Simulation summary

[r2SCAN] amorphous Ni62Zr25Si13 (remark: a learned potential made the glass): mass density = 7.71 g/cm3
[r2SCAN+rVV10] hafnium tantalum oxide glass (Ta/(Hf+Ta) = 0.27) (remark: a learned potential made the glass): mass density = 9.164 g/cm3, tensile modulus = 141.488 GPa, ⟨CN_cation⟩ = 6.388, average bond distance = 2.079 Å, energy of formation = -3.523 eV/atom
[r2SCAN+rVV10] Se-S-As glass (14 at.% S and 10 at.% As, balance Se) (remark: a learned potential made the glass): mass density = 3.94 g/cm3
[r2SCAN+rVV10] tin aluminum oxide glass (Al/(Sn+Al) = 0.33) (remark: a learned potential made the glass): mass density = 5.832 g/cm3, tensile modulus = 152.145 GPa, ⟨CN_cation⟩ = 5.625, average bond distance = 2.003 Å, energy of formation = -2.173 eV/atom